## superlattice extrinsic stacking fault on (1 1 1) with displacement vector 1/3[-1 -1 2] on each of two planes in L12 Al3Lu
LAK + Landauer transport results
remark: the same calculation in r2SCAN missed its lab check on pure metals' clean boundaries
ASR (area-specific resistance): 0.811 fΩ m²
mean probability of electron backscattering at the interface: 30.4 %
area-normalised Landauer conductance, G/A: 0.3752 ×10¹⁵ S/m²

## InGaZnO4 (indium gallium zinc oxide) in P2/m, No. 10, vacancy on the Zn sublattice next to a H interstitial defect (V(Zn)–H(i)), Ga and Zn ordered in rows, charge 0, spin 1/2, about C1 symmetry, nucleus: Ga with 4 O at 1.82 to 1.88 Å, 2.69 Å from the atom with the most spin
HSE06 hybrid DFT results
remark: this charge is never the stable one; the sign means little, as η is near 1
⁶⁹Ga quadrupolar coupling constant CQ: -13.2 MHz
EFG asymmetry (Vxx − Vyy)/Vzz: 0.93

## Rh (elemental rhodium) in Fm-3m, No. 225, substitutional Pb on the Rh site at the (111) intrinsic stacking fault
r2SCAN meta-GGA results
remark: this method missed its lab check
change in fault energy per 1% of sites, estimated for a dilute random solid solution: -7.4 mJ/m²

## intermediate in the aqueous oxidation of the Ge-Si bond of GeF3-SiH3 (a cluster model of SiGe) by peracetic acid, 3 further explicit waters, etchant at 1 mol/L, multistep oxidation; at this point: with the bond broken and nothing in its place
ωB97M-V/SMD//B3LYP-D4 results
intrinsic atomic orbital (IAO) charge on the Ge center: 1.00 e
leaving-silicon IAO charge: 1.03 e

## vacancy of oxygen at the 180-degree domain wall on (010) in polar orthorhombic (Pca21) HfO2, with the tetragonal pattern kept and the polar layers in register, at -1% biaxial strain across the polar axis, charge +2, defect at (0.25, 0.25, 0.25) of the non-polar parent's cell, 4-fold O site, one defect per 53 Å² of wall, wall moving with oxygen staying in its cation tetrahedron
HSE06 on r2SCAN+rVV10 geometries results
remark: not checked against measurements
activation energy for motion of an equal area of pristine domain wall: 0.193 eV

## clean (110) facet of W, reaction Hf(NMe2)4 → C8H23HfN4* + H* (by C-H scission; Hf(NMe2)4 = tetrakis(dimethylamido)hafnium) at a full inhibitor layer of methanethiol (bound by MeSH → CH3S* + ½ H2; 8.1 per nm²), 1.48 nm² cell, gas at 10 Pa
transition-state theory on r2SCAN+rVV10 results
remark: not checked against measurements; with estimated vibrations
Arrhenius parameter Ea for the rate constant from the adsorbed state at 250 °C: 3.20 eV
log10 A (s⁻¹), reaction from the adsorbed state, 250 °C: 8.5
base-10 logarithm of the unimolecular rate constant from the adsorbed state in s⁻¹ at 250 °C: -22.3
log10 of the reaction probability at 250 °C: -34.9

## W in place of one Al atom 2.7 Å below the Al-terminated γ-TiAl(110) surface, indices of the four-atom cell
rev-vdW-DF2 results
remark: this method missed its lab check on pure metals
E_sub (W replacing Al, solid W and Al as references): 1.01 eV
energy change on moving the impurity to this site from an equivalent site 5.5 Å below the surface: 0.10 eV

## Al2O3 (aluminum(III) oxide) in R-3c, No. 167, corundum-type structure, in shear on (0001) along [-1100], other stresses relaxed
r2SCAN meta-GGA results
remark: past the first instability in r2SCAN
shortest Al–O bond length at peak stress among bonds present in the unstrained crystal: 1.78 angstrom
max. Al-O interatomic distance at max. stress (zero-strain neighbor list): 2.38 angstrom

## an N vacancy near the interface of Si3N4 on Si(111), 3.6 Å into the amorphous Si3N4 from interface 2, at a site bonded to 3 Si
HSE06 hybrid DFT results
remark: one site in one model; a metastable level; the glass itself may hold the carrier; the carrier is trapped on other atoms nearby; not converged with the cell's size; this method missed its lab check; includes rebonding
ΔQ (0/-1): 7.1 amu^½ Å

## non-crystalline In-Zn oxide of metal composition In:Zn = 5:1, In atom (with a share of the trapped electrons; neighbours O at 2.09, 2.10 and 2.13 Å; nearest metal Zn at 2.59 Å; 1.66 Å from the defect) at an O vacancy (charge 0; the missing O was bonded to 1 In and 2 Zn; nearest metals In at 1.7 Å, Zn at 1.7 Å, Zn at 2.6 Å, In at 3.5 Å and In at 3.6 Å)
HSE06 on r2SCAN geometries results
remark: such values missed their lab check, which had only other elements; a learned potential made the glass
indium-115 quadrupolar coupling C_Q: -367 MHz
electric-field-gradient (EFG) asymmetry η: 0.31

## rearranged form of amorphous SiO2 with F, one impact of a neutral 15 eV Ar atom, incident along the normal, aimed at a point 0.1 Å from the highest Si atom, on a line that passes 0.89 Å from F 0.8 Å above the top and 0.10 Å from Si 0.4 Å below the top, slab at 0 K, depths below the host's highest atom, negative above it
r2SCAN molecular dynamics results
remark: the total energy wasn't well conserved; one trajectory, not a mean; a learned potential made the glass
projectile kinetic energy Ek at time 1.3 fs: 15.01 eV
projectile kinetic energy Ek at time 8.9 fs: 14.90 eV
projectile kinetic energy Ek at time 16.7 fs: 13.53 eV
projectile kinetic energy Ek at time 25.5 fs: 7.71 eV
projectile kinetic energy Ek at time 39.3 fs: 3.11 eV
projectile kinetic energy Ek at time 65.9 fs: 1.16 eV

## SiH3 on CsCl-type RuSi(110) with mixed Ru/Si termination, 0.97 nm² cell
r2SCAN+rVV10//rev-vdW-DF2 results
remark: not checked against measurements; the surface itself rearranges; a forced packing, past saturation
adsorbate formation energy averaged over the layer, 9.3 nm⁻², with chemical potentials set by SiH4(g) and H2(g): -0.26 eV

## anatase TiO2 with 4 interstitial H and 1 Ti vacancy in 8 formula units, lowest arrangement found, stress-free, space group P1
r2SCAN+rVV10 results
remark: not checked against measurements
O weight at the valence band maximum (VBM): 0.98
Ti contribution to the conduction band minimum: 0.98

## gaseous TeF6⁺, doublet, cation of: tellurium hexafluoride
ωB97X-D3(BJ) results
minimum center–ligand bond length r(Te–F): 1.789 angstrom
maximum centre-to-ligand Te–F distance: 2.435 angstrom
smallest F–Te–F valence angle: 77 degrees
θ_max(F–Te–F): 180 degrees

## Al(CH3)3 on Al/Sc-terminated Al3Sc(111) in the presence of preadsorbed scandium (10.3 × 10¹⁴ atoms/cm²), 1.16 nm² cell
rev-vdW-DF2 results
remark: the surface itself rearranges; the program warned about an electronic state
shortest interfacial Al–Sc bond, adsorbate Al to surface Sc: 2.76 angstrom
shortest interfacial C–Sc bond, adsorbate C to surface Sc: 2.31 angstrom
Al–C bond distance in the adsorbate: 2.15 angstrom

## SiH3SiH* dissociation into SiH3* + SiH* on the silicon-terminated (210) surface of TiSi (b < c < a setting)
harmonic transition-state theory on rev-vdW-DF2 results
remark: this method missed its lab check on barriers
log10 of the forward rate coefficient in s⁻¹ at 200 °C: 9.3
log10 of the forward rate coefficient in s⁻¹ at 300 °C: 9.9
log10 of the forward rate coefficient in s⁻¹ at 400 °C: 10.3
log10 of the site-normalized backward rate constant in s⁻¹ at unit coverages, 300 °C: 10.9

## gaseous RuCl2(CO), name: carbonyldichlororuthenium
ωB97M-V//ωB97X-D3(BJ) results
remark: not checked against measurements
ionization energy without geometry relaxation: 9.62 eV
EA_vert: 3.00 eV
EA_adiab: 3.15 eV
vertical photodetachment energy of the anion: 3.31 eV

## the gas-phase reaction SbH2(iBu) → SbH + isobutane
transition-state theory on PBE0-D3(BJ) results
remark: not checked against measurements; the products need a change of spin
log10 k_uni (s⁻¹) in the high-pressure limit at 200 °C: -6.0
log10 k_uni (s⁻¹) in the high-pressure limit at 300 °C: -2.6
log10 k_uni (s⁻¹) in the high-pressure limit at 400 °C: -0.2

## polar orthorhombic Hf0.5Zr0.5O2 (space group 29) with a cation-site Ce fraction of 18.8%, stress-free, one quasi-random Hf13Zr13Ce6O64 cell, uniform polarization reversal with oxygen crossing the cation planes, through Pbcm
r2SCAN meta-GGA results
remark: the same calculation in r2SCAN+rVV10 missed its lab check; real films switch at far lower fields
intrinsic coercive field from the maximum slope of the switching path, forward: 14.0 MV/cm
intrinsic Ec from the steepest slope of the path (backward): 13.8 MV/cm

## B at an interstitial site of the (112)[1-10] STGB in θ-CuAl2, 1.21 solute atoms per nm²
r2SCAN meta-GGA results
remark: may include another fault beside the boundary; a lower structure may exist; the solute's site lies off the boundary plane
minimum B–Al separation: 2.08 angstrom
minimum B–Cu separation: 2.24 angstrom
GB expansion along the plane normal, referenced to the clean GB: 0.12 angstrom

## bond-breaking step N2H4* → NH2NH* + hydrogen adatom on molybdenum (110) with a preadsorbed CH2CHCH2 density of 2.7 nm⁻², 1.12 nm² cell
optB88-vdW//rev-vdW-DF2 results
remark: the same calculation in rev-vdW-DF2 missed its lab check on clean surfaces' barriers
Ea from the adsorbed reactant: 0.58 eV
reverse activation barrier from the separately adsorbed products: 2.00 eV
transition-state energy relative to that on the clean surface, both referenced to the gas phase: 0.53 eV

## gas-phase dissociation BH(NHMe)2⁺ → B(NHMe)2 + H⁺
ωB97M-V//ωB97X-D3(BJ) results
remark: not checked against measurements
dissociation energy at 0 K: 9.83 eV

## Ru(EtCp)2 adsorbed on Si0.5Ge0.5(100)-(2×1), with one Cl on each dimer atom, coverage 0.82 per nm², intact
HSE06-D3//r2SCAN+rVV10 results
remark: not checked against measurements; the gap nearly closes, so it's sensitive to the cell and method; one random arrangement of the alloy
adsorption energy, negative when adsorption is favourable: -0.72 eV

## decomposition step of surface-bound cyclic CCCHCHCHCH to cyclic CCCCHCHCH plus adsorbed H on Ir(211)
RPBE//rev-vdW-DF2 results
Ea from the adsorbed reactant: 1.20 eV

## gas-phase reaction WCl(NMe2)5 → W(NMe2)5 + Cl
a collision-limit estimate on PBE0-D3(BJ) results
remark: not checked against measurements; the functionals disagree widely
log10(k∞,max/s⁻¹) at 200 °C: -20.7
log10(k∞,max/s⁻¹) at 300 °C: -14.1
log10(k∞,max/s⁻¹) at 400 °C: -9.5

## a bilayer of α-In2Se3 (fourfold side up) on α-In2Se3 (fourfold side down) midway between AbBcA BaCcB and AbBcA CbAaC stacking, at +2% biaxial strain, sites lettered from the bottom, anions in capitals
r2SCAN+rVV10 results
remark: not checked against measurements
relative stacking energy (AbBcA BaCcB set to zero): 25.37 meV per unit cell
vertical separation between the closest atomic planes of neighboring layers: 3.173 angstrom

## HfZrO4 (hafnium zirconate) in Pc, No. 7, Ga substitutional on Hf (Ga(Hf)), net spin 2 μB at charge +1 and 1 μB at charge 0, in a metastable form at charge 0
DD-r2SCAN results
remark: the same atoms are lower as another defect; the host also self-traps holes; such values missed their lab check
vertical excitation energy from the VBM to the defect level, initial charge state +1: 2.38 eV

## substitutional W on the Ta site in amorphous Ru37Ta37N26, mean over sites
r2SCAN meta-GGA results
remark: not checked against measurements; a learned potential made the glass; some hops differ from the host atom's; only 2 sites gave a value; sites were chosen for an easy hop of the host's atom
binding energy to a neighboring Ta vacancy (positive = attractive): 0.07 eV
vacancy-hop activation energy relative to Ta self-diffusion (migration barrier difference minus binding energy): 0.10 eV

## the gas-phase reaction SiH3(SMe) → SiH2 + MeSH
transition-state theory on PBE0-D3(BJ) results
remark: not checked against measurements; the saddle lies below the separated products
log10 k_uni (s⁻¹) in the high-pressure limit at 200 °C: -14.3
log10 k_uni (s⁻¹) in the high-pressure limit at 300 °C: -8.8
log10 k_uni (s⁻¹) in the high-pressure limit at 400 °C: -4.9

## CH3C(CH2)O* fragmentation step giving CH3CO* + CH2* on an Cu(111) slab
rev-vdW-DF2 results
remark: not checked against measurements
reaction energy with each species adsorbed separately: 1.52 eV

## Ti(HI)NI adsorbed on N/Ti-terminated TiN(100)
optB88-vdW//rev-vdW-DF2 results
remark: the same calculation in rev-vdW-DF2 missed its lab check
energy of formation from Ti(s), HI(g), NH3(g) and H2(g): -2.92 eV

## gas-phase reaction GeI2 → GeI + I
ωB97M(2)//PBE0-D3(BJ) results
remark: spin-orbit coupling is treated only roughly
bond dissociation energy at 298 K (as an enthalpy): 255.9 kJ mol⁻¹